Simulation summary

RPBE ΔSCF on r²SCAN+rVV10 geometries predicts that a Ru atom (in C14H18Ru; bonded to H and 6 C, and to 3 Ru of the surface) of reacted Ru(EtCp)2 (rearranged) on adsorbate-free Ru(0001) (coverage 0.99 per nm²) (remark: its lab check passed, but had no case like this; other products may be lower; less sure for a transition metal in a compound) has an E_B(Ru 3d5/2) (E_F = 0, calibrated to one experimental line) of 280.01 eV and a Ru 3d5/2 binding energy shift relative to the substrate peak of 0.02 eV.